Computed values

| Formula | Space group | Functional | Largest persistent d-electron local moment in the paramagnet [Bohr magnetons] | Largest instantaneous d-shell magnetic moment [Bohr magnetons] | Mass enhancement factor |
|---|---|---|---|---|---|
| Mo6SnPb | Pm-3 | PBEsol+DMFT | 0.067 | 1.775 | 1.128 |